First-principles data

Formula & Case & Method & Remark & Smallest-magnitude principal value of the ⁸⁹Y hyperfine tensor [MHz] & ⁸⁹Y hyperfine A-tensor eigenvalue of second-largest magnitude [MHz] & Yttrium-89 principal hyperfine coupling of greatest magnitude [MHz] \\
\hline
cubic yttria & missing yttrium atom adjacent to a hydrogen interstitial defect, charge -1, spin 1/2, on the Y site with 6 O at a mean 2.28 Å, about C1 symmetry, nucleus: Y with 6 O at 2.19 to 2.31 Å, 2.29 Å from the atom with the most spin & HSE & this charge is never the stable one; the isotropic part lacks core polarization & 7.33 & 7.54 & 7.99 \\